First-principles data

4H-silicon carbide, N interstitial neighboring C-site S, S = 1/2 defect in 4H, Q = 0, occupying C_h, ~C1 symmetry by r2SCAN on HSE06 geometries (remark: this charge is never the stable one) -> total carbon spin population 0.31 electrons, total nitrogen spin population 0.00 electrons, total sulfur spin population 0.02 electrons, total silicon spin population 0.67 electrons
C (Fd-3m), Pd on C's site, charge +1, spin 1/2, about C3v symmetry by DD-PBE0 on HSE06 geometries -> total carbon spin population 0.80 electrons, total palladium spin population 0.20 electrons
low quartz (silica), Si-site Zr neighboring Si-site C, +1 charge state, S = 1/2, symmetry close to C1 by HSE06 -> total carbon spin population 0.00 electrons, total oxygen spin population 1.01 electrons, total silicon spin population -0.01 electrons, total zirconium spin population 0.00 electrons
HfZrO4 (Pc), C on O's site next to Y on Zr's site, polar orthorhombic phase, Hf and Zr in alternate (001) planes, charge +2, spin 1/2, on the O site with 2 Hf and 2 Zr at a mean 2.19 Å, about C1 symmetry by PBEsol on HSE06 geometries -> total carbon spin population 0.51 electrons, total hafnium spin population 0.10 electrons, total oxygen spin population 0.30 electrons, total yttrium spin population 0.00 electrons, total zirconium spin population 0.10 electrons